Calculated properties

indium at the Σ3 (110) twist boundary in body-centered cubic molybdenum, one solute atom per 0.84 nm² by RPBE (remark: the same calculation in r2SCAN missed its lab check) => segregation energy at the most stable site, relative to a substitutional site in bulk Mo (negative = favorable segregation) -0.11 eV
magnesium at the coincidence-lattice interface of molybdenum (110) with the nitrogen-terminated (111) face of TiN, substituting on the most open Mo site, one solute atom per 0.98 nm², matched at 14:13 surface cells, rotated by 0.8°, TiN strained by 0.2% and -2.7% by r2SCAN (remark: not checked against measurements; an idealized interface, with no sites tried inside the TiN) => solute segregation energy, referenced to a substitutional site in bulk Mo (negative values favour segregation) -0.13 eV